r2SCAN meta-GGA gives O_i at the Ga core of the vacancy-type Frank partial in cubic GaAs (F4̄3m) ((111) stacking fault bounded by a 1/3⟨111⟩ partial running along ⟨110⟩, minimum-energy core found, linear defect density 1 per 16.0 Å) an O nearest-neighbour distance at the dislocation core (q = 0) of 1.83 angstrom, a Loewdin partial charge of the oxygen atom at the dislocation core, for overall defect charge 0 of -0.70 e, a core-centre distance of the minimum-energy site, charge 0 of 1.7 angstrom and a Voronoi excess volume, before segregation, of its most favourable core site at charge 0 of 3.1 %. r2SCAN meta-GGA predicts that substitutional O on the P site at the Ga-core 30° Shockley partial in cubic GaP (F4̄3m) (Burgers vector 1/6⟨112⟩, line along ⟨110⟩, glide plane (111), core structure: glide set, with its core atoms paired along the line, one defect per 15.4 Å of line) has an O nearest-neighbour distance at the dislocation core (q = +1) of 1.94 angstrom, a Loewdin partial charge of the oxygen atom at the dislocation core, for overall defect charge +1 of -0.68 e, a core-centre distance of the minimum-energy site, charge +1 of 3.0 angstrom and a Voronoi excess volume, before segregation, of its most favourable core site at charge +1 of -0.3 %.